r2SCAN meta-GGA predicts that interstitial Ar in Ta in Im-3m (most stable site, Ar next to 6 Ta) has a minimum Ar-Ta distance of 2.27 Å and an Ar offset from the nearest ideal Ta position of 1.65 Å.